beta-Sn3N4 [P63/m], (0001) surface, 6.9 Å film by PBE => computed direct band gap 0.204 eV; vs measured: bulk Sn3N4 (γ, spinel, Fd-3m): band gap = 1.55 eV